crystal & case & theory & remark & estimated residual outward kinetic energy of N after escape, for a recoil energy of 6.331 eV [eV] & estimated residual outward kinetic energy of N after escape, for a recoil energy of 8.034 eV [eV] \\
\hline
surface obtained by adding 11.2 N atoms per nm² to bare Cu(110) & recoil ejection of N from the surface, 0.72 nm² slab at 0 K, outermost N launched along the outward normal, 4 bonds to substrate Cu & r²SCAN molecular dynamics & not checked against measurements & 0.45 & 2.32 \\